First-principles data

1. LiLuGe2O6 in P-31c, no. 163: r²SCAN electronic permittivity by r2SCAN 3.75
2. SD-Li2PO2N: derived from r²SCAN and from AFQMC on cohesion (with the RPA's size correction) cohesive energy by AFQMC per volume 0.518 eV/Å³
3. calcium carbonate in P321, no. 150: HSE06 calculated band gap 7.03 eV
4. Ru3P in I-4: r²SCAN formation energy -0.20 eV/atom